Calculated properties

crystal	system	method	IAO charge on the central Ge atom [e]	IAO partial charge of the leaving germanium atom [e]
second transition state in the aqueous cleavage of the Ge-Ge bond of Ge(OH)-Ge at a corner of a ten-atom cage cut from germanium and capped with H, as on a (111) face (a cluster model of germanium) by F⁻	3 further explicit waters, etchant at 1 mol/L, direct path with no adduct; at this point: H transfer	ωB97M-V/SMD//B3LYP-D4	0.96	-0.10